r²SCAN run on Ga₃Al₄P₆As (R3m), neutral gallium vacancy (V_Ga) (next to 3 As and 1 P), relative to the pure elements, supercell of 56 atoms (remark: doubtful) finished: defect formation enthalpy ΔHf = 3.71 eV
optPBE-vdW run on Y₆Bi₂Sb₃Te (C2/m), neutral antimony self-interstitial (Sbᵢ), relative to the pure elements, supercell of 36 atoms (remark: doubtful: it includes the strain energy of another functional's geometry) finished: defect formation enthalpy ΔHf = 3.65 eV
HSE06 run on yttrium silver indium germanide (Y₃AgIn₃Ge₂) (P31m), neutral silver self-interstitial (Agᵢ), relative to the pure elements, supercell of 27 atoms (remark: doubtful: it includes the strain energy of another functional's geometry) finished: defect formation enthalpy ΔHf = 2.93 eV
PBEsol run on lanthanum manganese gold germanide (La₂MnAu₃Ge₄) (P4̄m2), neutral gold on the germanium site (Au_Ge) (site 2 of 3), relative to the pure elements, supercell of 30 atoms finished: defect formation enthalpy ΔHf = 0.16 eV
r²SCAN run on calcium bismuth oxide (Ca₂BiO₄) (Fd3̄m), neutral calcium vacancy (V_Ca), relative to the pure elements, supercell of 56 atoms finished: defect formation enthalpy ΔHf = 6.61 eV
r²SCAN run on sodium silver fluoride (NaAgF₄) (I4/mcm), neutral sodium on the silver site (Na_Ag), relative to the pure elements, supercell of 24 atoms (remark: doubtful: the cell, or its vacuum, may be too small for this result) finished: defect formation enthalpy ΔHf = 0.69 eV
MACE-MPA-0 (machine-learned potential) run on tin silicide (SnSi₆) (C2/m), neutral tin vacancy (V_Sn), 42-atom supercell, Sn-rich conditions finished: defect formation enthalpy ΔHf = 1.93 eV
MACE-MPA-0 (machine-learned potential) run on barium strontium gold oxide (Ba₄SrAu₂O₈) (I4/mmm), neutral strontium self-interstitial (Srᵢ), relative to the pure elements, supercell of 30 atoms finished: defect formation enthalpy ΔHf = -1.24 eV
HSE06 run on In₇P₂As₄Sb (P1), neutral arsenic vacancy (V_As) (site 3 of 4), relative to the pure elements, supercell of 42 atoms (remark: doubtful: it includes the strain energy of another functional's geometry) finished: defect formation enthalpy ΔHf = 3.28 eV
PBEsol+D3(BJ) run on MgLa₃Al₂ intermetallic (P3̄m1), neutral lanthanum vacancy (V_La) (next to 4 Al and 4 Mg), relative to the pure elements, supercell of 48 atoms (remark: doubtful: it includes the strain energy of another functional's geometry) finished: defect formation enthalpy ΔHf = 2.06 eV
LDA run on ZrTiSe4 (C2/m), neutral Se vacancy (next to 2 Ti and 1 Zr), 36-atom cell, from the pure elements (remark: doubtful: it includes the strain energy of another functional's geometry) finished: defect formation enthalpy ΔHf = 1.82 eV
r2SCAN+SOC run on Ir2RhGa6 (P-3m1), neutral Ir vacancy, 36-atom cell, from the pure elements finished: defect formation enthalpy ΔHf = 1.39 eV
HSE06 run on Cd2Zn4S3Te3 (P3m1), neutral S vacancy (next to 1 Cd and 3 Zn), 48-atom cell, from the pure elements (remark: doubtful: it includes the strain energy of another functional's geometry) finished: defect formation enthalpy ΔHf = 3.10 eV
SevenNet-l3i5 (machine-learned potential) run on SrMg₂In₉ intermetallic (P4/mmm), neutral magnesium on the indium site (Mg_In) (site 4 of 4), relative to the pure elements, supercell of 24 atoms (remark: doubtful: it relaxed to a cell whose proportions differ from the given one's by over 8%) finished: defect formation enthalpy ΔHf = 0.10 eV
PBEsol run on RhPtCu₂ intermetallic (P4/mmm), neutral copper vacancy (V_Cu), relative to the pure elements, supercell of 32 atoms finished: defect formation enthalpy ΔHf = 1.65 eV
r2SCAN+rVV10 run on cobalt nickel silicide (CoNi₅Si₆) (Pmm2), neutral silicon vacancy (V_Si) (site 4 of 6), relative to the pure elements, supercell of 48 atoms (remark: doubtful: it includes the strain energy of another functional's geometry) finished: defect formation enthalpy ΔHf = 1.81 eV